Calculated properties

1. KLiPbO2 (C2/m): HSE06 theoretical band-gap energy 3.34 eV
2. PuCaNaF6 (P3): r2SCAN+U theoretical band-gap energy 1.85 eV